## amorphous SiO2 with 4.1 F per nm², reaction HfCl4 → HfCl3* + Cl* (opening one of the surface's Si-O bonds), 1.45 nm² cell
ωB97M-V//r2SCAN+rVV10 results
remark: r2SCAN+rVV10 missed its lab check on barriers; one patch of a glass that a learned potential made; the slab has a lower form
activation barrier from the adsorbed state: 1.14 eV
saddle-point energy relative to the isolated reactants: 0.47 eV

## silicon (100) surface in the 2×1 reconstruction with one hydrogen atom at each end of every dimer, etch step (*Si)2(*SiH)SiH + HCl(g) → (*Si)2SiHCl + *SiH2 (HCl breaking the Si-Si dimer bond; biaxially strained by +2%), cell area 1.23 nm²
rev-vdW-DF2//r2SCAN+rVV10 results
remark: r2SCAN+rVV10 missed its lab check on barriers
activation energy from the adsorbed state: 1.19 eV
ΔETS vs. isolated reactants: 1.05 eV
reverse barrier: 2.00 eV
overall Ea (max. rise from any state to a later state): 1.19 eV